The (11-20) surface of cinnabar (HgS) [P3221] (ending in Hg over 2 S and 2 Hg, from the bulk band edges) was studied in r²SCAN+rVV10, where its electron affinity χ equals 4.32 eV.